First-principles data

Calculations on a (100) slab of SrIr₂In₂ (P4/nmm, no. 129) (film thickness 9.0 Å) with r2SCAN+rVV10 (remark: doubtful: it includes the strain energy of another functional's geometry) yield a surface energy γ of 1.14 J/m^2.
With SevenNet-0 (machine-learned potential), we obtain for TiRuCoAl (F4̄3m, no. 216) a modulus of rigidity (Hill average) of 60.81 GPa, a Hill-averaged Young's modulus of 166.3 GPa, an elastic stiffness constant C11 of 270.5 GPa, an elastic stiffness constant C12 of 178.6 GPa, an elastic stiffness constant C44 of 73.34 GPa and a Poisson's ratio νH in the Hill approximation of 0.367.
Calculations on a neutral vacancy on the C sublattice (VC) (next to 4 Nb and 2 Ta) in HfTaNbC₃ (P4mm, no. 99) (48-atom host supercell, chemical potentials taken from the elemental phases) with MS-PBEl (remark: doubtful: it includes the strain energy of another functional's geometry) yield a defect formation enthalpy ΔHf of 0.09 eV.
Calculations on FePt₂ (P6̄2m, no. 189) with r2SCAN+rVV10 yield a computed band gap of 0.00 eV.
Calculations on a Zn atom occupying a Mg lattice site (ZnMg) in MgMnSn (P4/nmm, no. 129) (site fraction 1/8) with r2SCAN yield a length of lattice vector a of 4.307 angstrom, a c of 6.771 angstrom, a mean dopant–neighbour distance over the 9 closest atoms of 2.931 angstrom and a per-atom volume change ΔV/V0 of -1.272 %.
Calculations on a neutral vacancy on the Ni sublattice (VNi) (site 1 of 4) in Sc₃Ni₇P₄ (C2/m, no. 12) (28-atom host supercell, chemical potentials taken from the elemental phases) with PBEsol yield a defect formation enthalpy ΔHf of 1.60 eV.
Calculations on Mg4Co3RhSi2 (Amm2) with MACE-MPA-0 (machine-learned potential) yield a modulus of rigidity (Hill average) of 35.19 GPa, a Hill-averaged Young's modulus of 94.55 GPa, a highest zone-center phonon frequency of the computed cell of 381.4 cm-1, an energy of mixing ΔE_mix (reference states: Mg₂Co₂Si and Mg₂Rh₂Si, both in space group P4/mbm) of -2.423 meV atom⁻¹, a Poisson's ratio νH in the Hill approximation of 0.343 and a longitudinal wave speed cL in a polycrystal of 5.502 km s⁻¹.
Calculations on As substituting for Se in Ge2S3Se (Cm) (1 in 6) with PBEsol+D3(BJ) yield a total spin moment per cell of 1 μ_B and a largest on-site spin moment of 0.706 μ_B.
With LAK, we obtain for a neutral Te-on-Hg antisite (next to 2 Se and 2 Te) in Hg2Zn4SeTe5 (Cm) (36-atom cell, from the pure elements) (remark: doubtful: it includes the strain energy of another functional's geometry) a defect formation enthalpy ΔHf of 1.62 eV.
With LDA, we obtain for a neutral He interstitial (Heᵢ) in ZrWGe (Pnma, no. 62) (24-atom host supercell, chemical potentials taken from the elemental phases) (remark: doubtful: it includes the strain energy of another functional's geometry) a defect formation enthalpy ΔHf of 3.50 eV.
Calculations on a two-dimensional (2D) nanosheet of InSbSe₃ with PBEsol yield a computed widest band gap in the vicinity of the Fermi level of 0.328 eV and a computed electronic gap between occupied and empty levels of 0.328 eV.
Calculations on FeCoB₂ (Pmc2₁, no. 26) with PBEsol yield an electronic density of states near the Fermi level (within about 0.4 eV) of 0.689 states/eV per atom, a DOS spin polarization near EF of -45.90 %, a largest on-site spin moment of 1.007 μ_B and an energy of mixing ΔE_mix (reference states: FeB and CoB, both in space group Pnma) of 16.35 meV atom⁻¹.
With r2SCAN+SOC, we obtain for neutral antisite Mo on the Ge sublattice (MoGe) (next to 4 Ge, 3 Mo and 1 Ta) in TaMo₃Ge₇Si (Pm, no. 6) (24 atoms per supercell) an electronic density of states near the Fermi level (within about 0.4 eV) of 0.251 states/eV per atom.
Calculations on Mg6SeSTe4 (Cm) with r2SCAN yield a computed band gap of 2.68 eV.
With PBEsol+D3, we obtain for a (100) slab of Sn₂Ge₃C (Imm2, no. 44) (film thickness 9.7 Å) an electron work function of 4.40 eV.
With BEEF-vdW, we obtain for LaPdRh₃Hg (R3m, no. 160) a volume of 18.9 Å3/atom.